Compound; Space group; Case; Method; Remark; Result
Mn2CoPtNi8; P2/m; Al substituting for Ni (site 2 of 5), 12.5% Al; HSE06; -; "density of states within about 0.4 eV of the Fermi energy 0.245 states/eV per atom; spin polarization around the Fermi energy -21.99 %; total magnetic moment per cell 15.63 μ_B; largest atomic spin magnetic moment 4.015 μ_B"
Nb3Mo9Al4; P-4m2; neutral Mo-on-Al antisite (next to 10 Mo and 2 Nb), 32-atom cell; AM05; -; density of states within about 0.4 eV of the Fermi energy 0.546 states/eV per atom
Ga7Pt4Sr3; P-1, triclinic; neutral Va_Ga (5-fold site), supercell size: 28 atoms; HSE06; -; density of states within about 0.4 eV of the Fermi energy 0.348 states/eV per atom
ordered VMoGe1.5Si2.5; Amm2, orthorhombic; W_V (next to 3 Ge and 7 Si), sublattice concentration 1/6; PBEsol; -; density of states within about 0.4 eV of the Fermi energy 0.333 states/eV per atom
Au3Sn2Sr; P-1, triclinic; neutral Va_Sn (8-fold site), supercell size: 24 atoms; HSE06; -; density of states within about 0.4 eV of the Fermi energy 0.288 states/eV per atom
S8TaV2W; Pmm2, orthorhombic; -; r2SCAN+rVV10; -; "density of states within about 0.4 eV of the Fermi energy 0.275 states/eV per atom; spin polarization around the Fermi energy -26.70 %; largest atomic spin magnetic moment 1.255 μ_B"
Co4CuTa; F-43m, cubic; Au_Cu, sublattice concentration 1/4; r2SCAN; -; "density of states within about 0.4 eV of the Fermi energy 0.943 states/eV per atom; spin polarization around the Fermi energy -51.81 %; total magnetic moment per cell 22.77 μ_B; largest atomic spin magnetic moment 1.696 μ_B"
Zr2Ni3Ir; R-3m; -; HSE06; -; density of states within about 0.4 eV of the Fermi energy 0.587 states/eV per atom
Rh5Co7; P3m1; Ir substituting for Co (site 1 of 7), 14.3% Ir; PBEsol; -; "density of states within about 0.4 eV of the Fermi energy 1.223 states/eV per atom; spin polarization around the Fermi energy -7.61 %; total magnetic moment per cell 11.19 μ_B; largest atomic spin magnetic moment 1.808 μ_B"
Hf4N7TiZr2; R3m, rhombohedral; -; HSE06; -; density of states within about 0.4 eV of the Fermi energy 0.284 states/eV per atom
Br4F2Rb2Ta; C2/m, monoclinic; -; TASK; -; density of states within about 0.4 eV of the Fermi energy 0.298 states/eV per atom
Ga3MnY2; P63/mmc, hexagonal; -; r2SCAN+rVV10; -; "density of states within about 0.4 eV of the Fermi energy 0.546 states/eV per atom; spin polarization around the Fermi energy 7.67 %; largest atomic spin magnetic moment 3.823 μ_B"
Cr2MnO8W; Cmmm, orthorhombic; -; AM05; not the ground state; "density of states within about 0.4 eV of the Fermi energy 0.448 states/eV per atom; spin polarization around the Fermi energy 50.29 %; largest atomic spin magnetic moment 3.035 μ_B"
MoSi2-type AlCr2; -; Mo_Cr, 25% Mo doping; MS0; -; density of states within about 0.4 eV of the Fermi energy 0.628 states/eV per atom
O3SrV; R-3m, rhombohedral; -; PBEsol; -; density of states within about 0.4 eV of the Fermi energy 0.334 states/eV per atom
CaZnPtGe2; I-4m2; Ti substituting for Ca, 1 in 5; PBEsol; -; density of states within about 0.4 eV of the Fermi energy 0.308 states/eV per atom
MnCo2Al3; P4/mmm; neutral Mn-on-Co antisite, 24-atom cell; AM05; -; "density of states within about 0.4 eV of the Fermi energy 0.608 states/eV per atom; spin polarization around the Fermi energy -33.03 %; total magnetic moment per cell 8.413 μ_B; largest atomic spin magnetic moment 2.026 μ_B"
Co2FeMn; P4/mmm, tetragonal; Ru_Fe, sublattice concentration 1/8; PBEsol; -; "density of states within about 0.4 eV of the Fermi energy 0.754 states/eV per atom; spin polarization around the Fermi energy 22.53 %; largest atomic spin magnetic moment 2.896 μ_B"
Ca2Pt3Si4Ti; C222, orthorhombic; Co_Pt (4-fold site), sublattice concentration 1/9; PBEsol; -; density of states within about 0.4 eV of the Fermi energy 0.539 states/eV per atom
Zr3MoAl2N2; P3m1; V substituting for Zr (site 1 of 3), 1 in 12; SOGGA11; -; density of states within about 0.4 eV of the Fermi energy 0.496 states/eV per atom
Bi2GaY6; P31m, trigonal; -; PBEsol; -; density of states within about 0.4 eV of the Fermi energy 1.386 states/eV per atom
GeMnTa; P-62m, hexagonal; -; r2SCAN; -; "density of states within about 0.4 eV of the Fermi energy 0.702 states/eV per atom; spin polarization around the Fermi energy -24.08 %; largest atomic spin magnetic moment 3.021 μ_B"
Hf2Zr5MoC4N4; Cm; far pair; SG4; -; density of states within about 0.4 eV of the Fermi energy 0.285 states/eV per atom
Nb3Rh; P4/mmm; W substituting for Nb (next to 8 Nb), 1 in 24; r2SCAN+SOC; -; density of states within about 0.4 eV of the Fermi energy 0.848 states/eV per atom
CaZrFe4Si4; P4/mmm; neutral Si vacancy (4-fold site), 40-atom cell; PBEsol; -; "density of states within about 0.4 eV of the Fermi energy 0.868 states/eV per atom; spin polarization around the Fermi energy 3.80 %; largest atomic spin magnetic moment 1.639 μ_B"
HfMoN6Ti4; C2/m, monoclinic; -; HSE03; -; density of states within about 0.4 eV of the Fermi energy 0.321 states/eV per atom
Nb2Pt9Au; P4/mmm; -; optPBE-vdW; -; density of states within about 0.4 eV of the Fermi energy 0.530 states/eV per atom
Ag3AlCa2Ga4; P-4m2, tetragonal; neutral Al_Ca, supercell size: 30 atoms; BEEF-vdW; -; density of states within about 0.4 eV of the Fermi energy 0.410 states/eV per atom
AsPdZr; P31m, trigonal; -; revTPSS; doubtful: the average over energy may be far from the value at the Fermi level itself, and can even change the other way; density of states within about 0.4 eV of the Fermi energy 0.588 states/eV per atom
As4CuHf2; P-4m2, tetragonal; neutral Va_Cu, supercell size: 28 atoms; r2SCAN; -; density of states within about 0.4 eV of the Fermi energy 0.221 states/eV per atom
N4TaTi2Zr; P2/m, monoclinic; Bi_Ta, sublattice concentration 1/4; r2SCAN; -; density of states within about 0.4 eV of the Fermi energy 0.396 states/eV per atom
Ru6TaTi5; Immm, orthorhombic; neutral Ru_Ti (site 1 of 3), supercell size: 24 atoms; PBEsol; -; density of states within about 0.4 eV of the Fermi energy 0.561 states/eV per atom